{"formula": "AcPdRuO6", "sg": "P-31c", "case": "ruthenium-99 Mössbauer spectra", "xc": "r2SCAN", "isomer shift against Ru metal (Ru) [mm/s]": 0.07, "quadrupole coupling (Ru) [mm/s]": 0.28, "field gradient Vzz (Ru) [×10²¹ V/m²]": 3.57, "field gradient's asymmetry (Ru)": 0.00}
{"formula": "GaCrMoO6", "sg": "P42nm", "xc": "r2SCAN+U", "magnetic moment [μB/atom]": 0.00}
{"formula": "Mg3Pd2Ga4", "sg": "C2/m", "xc": "r2SCAN", "states at the Fermi level per eV per atom of its element (Pd 4d)": 0.16, "states at the Fermi level per eV per atom of its element (Ga 4s)": 0.072, "states at the Fermi level per eV per atom of its element (Ga 4p)": 0.44}
{"formula": "K4AgZn3F12", "sg": "Im-3m", "xc": "r2SCAN shifted to the HSE06 gap", "refractive index at long wavelengths": 1.64, "electronic permittivity": 2.68, "refractive index at 589 nm": 1.99, "onset of direct absorption at 1 per μm [eV]": 2.00, "calculated onset above band gap [eV]": 0.11, "onset of direct absorption at 10 per μm [eV]": 2.52}
{"formula": "CuInZrSe3", "sg": "P21/m", "xc": "r2SCAN", "distance to the next valence band [eV]": 0.00}
{"formula": "Ba2AuSb", "sg": "P4/mmm", "xc": "r2SCAN+rVV10", "states at Fermi level with spin-orbit coupling [per eV per atom]": 0.32}
{"formula": "La2Ir5Ge4", "sg": "Fmmm", "xc": "r2SCAN", "mean Bader charge (La) [e]": 1.69, "mean Bader charge (Ir) [e]": -0.92, "mean Bader charge (Ge) [e]": 0.31}
{"formula": "MnFeRuSi", "sg": "F-43m", "xc": "r2SCAN", "colour CIELAB (L*)": 77, "colour CIELAB (a*)": 1, "colour CIELAB (b*)": -1, "colour CIELAB (C*)": 1}